DFT results

## trigonal LaGeI (P-3m1, trigonal)
r²SCAN+rVV10 results
quadrupole coupling size (Ge): 55.1 MHz
highest NQR line (Ge): 9.19 MHz
field gradient Vzz (I): 0.75 ×10²¹ V/m²
field gradient's asymmetry (I): 0.00
quadrupole coupling size (I): 12.6 MHz
highest NQR line (I): 3.77 MHz

## monoclinic CsHg3Cl7 (C2/m, monoclinic)
r²SCAN+rVV10 results
mean electron mass: 0.52 electron masses

## tetragonal calcium hafnate (I4/mcm, tetragonal)
r2SCAN results
gap slope with pressure: 2.7 meV/GPa
theoretical gap slope with log volume: -0.44 eV
theoretical least direct gap slope with log volume: -0.51 eV
hydrostatic bulk modulus: 166 GPa

## VIr (Cmmm)
r2SCAN results
mean interband ε2 from 800 to 2500 nm: 51